Simulation summary

compound & space group & system & method & computed VBM–CBM gap [eV] \\
\hline
Ga4Se3S & C2/m & sheet, 2 layers & HSE06+D3(BJ) & 2.50 \\
Ag1 Hf1 Nb1 & #129 & - & HSE & 0.00 \\
Pt1 Sn1 Te1 (100) surface & #29 & 9.7 Å film & GGA-PBEsol & 0.00 \\
Al6 Co2 Ni3 Pt1 (100) surface & #10 & 18.3 Å film & AM05 & 0.00 \\